First-principles data

hydroxylated α-cristobalite SiO₂(101) (4.9 single silanols/nm²), reaction OH* + aniline → NHPh* + H2O, 1.63 nm² periodic slab, gas held at 10 Pa
functional: transition-state theory on rev-vdW-DF2//r2SCAN+rVV10
remark: this method missed its lab check on sticking probabilities
log10 of the net rate per site in s⁻¹, ignoring competing reactions (150 °C): -11.9
log10 of the net rate per site in s⁻¹, ignoring competing reactions (250 °C): -9.9
log10 of the net rate per site in s⁻¹, ignoring competing reactions (350 °C): -8.6
log10 of the net rate per site in s⁻¹, ignoring competing reactions (450 °C): -7.6

β-phase Si₃N₄(0001) covered by 6.0 OH and 6.0 NH per nm², reaction O-H* + MoO2Br2 → O-MoO2Br* + HBr, 1.50 nm² periodic slab, gas held at 10 Pa
functional: transition-state theory on HSE06-D3(BJ)//r2SCAN+rVV10
remark: r2SCAN+rVV10 missed its lab check on sticking probabilities; the slab has a lower form
log10 of the net rate per site in s⁻¹, ignoring competing reactions (150 °C): -0.5
log10 of the net rate per site in s⁻¹, ignoring competing reactions (250 °C): -0.5
log10 of the net rate per site in s⁻¹, ignoring competing reactions (350 °C): -0.5
log10 of the net rate per site in s⁻¹, ignoring competing reactions (450 °C): -0.4